{"compound": "Zr9N10", "space_group": "P63/mmc", "method": "r2SCAN meta-GGA", "volume [Å³ per atom]": 12.2}
{"compound": "Ni2SnSe2", "space_group": "I4/mmm", "method": "r²SCAN+rVV10", "largest atomic moment [μB]": 0.52, "magnetisation [T]": 0.14, "size of the spin polarisation at Fermi level [%]": 19, "lead of parallel spins over the best other order [meV per magnetic atom]": 13}
{"compound": "Zr2SiSeS", "space_group": "P4/nmm", "method": "r2SCAN meta-GGA", "volume [Å³ per atom]": 19.0}
{"compound": "Ni5InBi2", "space_group": "I4/mmm", "method": "r2SCAN meta-GGA", "bulk modulus [GPa]": 47}
{"compound": "HfGe2O6", "space_group": "P42/mnm", "method": "G0W0 from r²SCAN (with r²SCAN's spin-orbit coupling added)", "computed least direct gap by G0W0 with spin-orbit coupling [eV]": 4.93, "computed excess of the least direct gap over the band gap by G0W0 with spin-orbit coupling [eV]": 0.00}
{"compound": "tetragonal Sc₅GaS₄", "space_group": "I4/m, tetragonal", "system": "(310) face", "method": "r2SCAN meta-GGA", "adsorption energy of whole NH3 in r2SCAN [eV]": -0.93}
{"compound": "tetragonal Bi₂ThO₄I₂", "space_group": "I4/mmm, tetragonal", "method": "DD-r²SCANH with spin-orbit coupling", "excess of the least direct gap over the band gap by DD-r2SCANH [eV]": 0.13}
{"compound": "CrCo2", "space_group": "P63/mmc", "method": "revTPSS", "largest atomic moment [μB]": 0.72, "magnetisation [T]": 0.00, "size of the spin polarisation at Fermi level [%]": 0.00, "lead of parallel spins over the best other order [meV per magnetic atom]": -5}